| Crystal | Symmetry | Case | Theory | Typical distance from Cu to the nearest Cu [Å] | Typical distance from Cu to the nearest Ni [Å] | Typical distance from Cu to the nearest Si [Å] | Typical distance from Ni to the nearest Ni [Å] | Typical distance from Ni to the nearest Si [Å] | Typical distance from Si to the nearest Si [Å] |
|---|---|---|---|---|---|---|---|---|---|
| NiSi₂ (nickel disilicide) | Fm-3m | randomly distributed Cu_Si substitutional defects, 9% of Si sites, equivalent to 5.8 per 100 total lattice sites | DFT-PBEsol | 3.80 | 2.42 | 2.54 | 3.68 | 2.28 | 2.66 |